Simulation summary

r2SCAN+rVV10 predicts that AgCuY in C2/m has a density of states within about 0.2 eV of the Fermi energy of 0.472 states/eV per atom.
hybrid DFT (HSE06) predicts that Mg6ZnAl in Pm-3 (remark: doubtful) has a density of states within about 0.2 eV of the Fermi energy of 0.269 states/eV per atom.
LDA (VWN) predicts that Al3NiHf2 in R-3m has a density of states within about 0.2 eV of the Fermi energy of 0.902 states/eV per atom.
optB86b-vdW predicts that CoSi (cobalt monosilicide) in Pnma has a density of states within about 0.2 eV of the Fermi energy of 0.592 states/eV per atom.
DFT-PBEsol gives AuAl6Si2 in P-62m (remark: doubtful) a density of states within about 0.2 eV of the Fermi energy of 0.344 states/eV per atom.
rev-vdW-DF2 gives TaSnTiSe6 in P3m1 (-1% biaxial strain in the (10-10) plane) a density of states within about 0.2 eV of the Fermi energy of 0.359 states/eV per atom.
HSE12 gives Y4InAl in P-6m2 a density of states within about 0.2 eV of the Fermi energy of 0.892 states/eV per atom, a Voigt–Reuss–Hill shear modulus of 25.77 GPa, a VRH Young's modulus of 67.41 GPa, an elastic constant C11 of 90.17 GPa, an elastic constant C12 of 66.46 GPa and an elastic constant C13 of 26.66 GPa.
TM gives SnCuAsSb in R3m a density of states within about 0.2 eV of the Fermi energy of 0.472 states/eV per atom and an average vF of 5.603 10⁵ m/s.
DFT (r2SCAN) gives ZnGaCu in P4/nmm (on the lattice of CuGaAl) a density of states within about 0.2 eV of the Fermi energy of 0.320 states/eV per atom, a polarization-averaged intraband plasma energy of 8.776 eV, a free-carrier plasma energy in the ab plane of 9.030 eV, a Drude plasma energy ħω_p along the c axis of 8.245 eV, a direction-averaged ρλ of 8.175 10⁻¹⁶ Ω m² and a (ρλ)_ab of 7.716 10⁻¹⁶ Ω m².
HISS+SOC predicts that Nb2N (diniobium nitride) in Pnnm has a density of states within about 0.2 eV of the Fermi energy of 0.366 states/eV per atom.
HSE12s predicts that Ag2Cu2MgSr in P-3m1 has a density of states within about 0.2 eV of the Fermi energy of 0.333 states/eV per atom.
rVV10 gives ZnPt2Au in I-4m2 (-3% biaxial strain in the (001) plane, other dimensions held) a density of states within about 0.2 eV of the Fermi energy of 0.612 states/eV per atom and an average vF of 4.138 10⁵ m/s.
DFT (LDA) predicts that C40 tantalum digermanide in P6422 has a density of states within about 0.2 eV of the Fermi energy of 0.363 states/eV per atom.
DFT-PBEsol gives AgNi4Zr in F-43m a density of states within about 0.2 eV of the Fermi energy of 0.688 states/eV per atom, a polarization-averaged intraband plasma energy of 3.537 eV and a direction-averaged ρλ of 12.38 10⁻¹⁶ Ω m².
DFT (LDA) gives ScZn2 in P6/mmm (-2% biaxial strain in the (0001) plane) a density of states within about 0.2 eV of the Fermi energy of 0.698 states/eV per atom, an average vF of 4.568 10⁵ m/s, a total energy per atom referenced to zero strain of 9.742 meV per atom and a direction-averaged in-plane stress σip (positive for tension) of -5.327 GPa.
DFT (r2SCAN) gives SnTiScN in P-3m1 a density of states within about 0.2 eV of the Fermi energy of 0.470 states/eV per atom.
rVV10 gives 1T-TiTe2 in P-3m1 a density of states within about 0.2 eV of the Fermi energy of 0.521 states/eV per atom and an average vF of 3.704 10⁵ m/s.
OFR2 predicts that ordered SrZn2Al0.5Ga0.5Ge in Amm2 has a density of states within about 0.2 eV of the Fermi energy of 0.235 states/eV per atom.
DFT (r2SCAN) predicts that Pb2SiGe3 in Cm (at 2 GPa) has a density of states within about 0.2 eV of the Fermi energy of 0.068 states/eV per atom.
LAK gives epsilon-Fe2N-type ditungsten carbide a density of states within about 0.2 eV of the Fermi energy of 0.545 states/eV per atom.
hybrid DFT (HSE06) predicts that Al2Pd in Fm-3m (+6.75% shear strain between [110] and [001]) has a density of states within about 0.2 eV of the Fermi energy of 0.326 states/eV per atom, an average vF of 12.22 10⁵ m/s, a total energy per atom referenced to zero strain of 11.37 meV per atom and a shearing stress (τ) of 3.044 GPa.
DFT (LDA) gives ScRhAgAu in Pmmm a density of states within about 0.2 eV of the Fermi energy of 0.136 states/eV per atom.
DFT (r2SCAN) gives NiAuHf2 in Amm2 a density of states within about 0.2 eV of the Fermi energy of 0.765 states/eV per atom, an average vF of 2.954 10⁵ m/s, a polarization-averaged intraband plasma energy of 3.524 eV and a direction-averaged ρλ of 14.39 10⁻¹⁶ Ω m².
hybrid DFT (HSE06) predicts that Zn3Pt2Ba in P6/mmm has a density of states within about 0.2 eV of the Fermi energy of 0.331 states/eV per atom.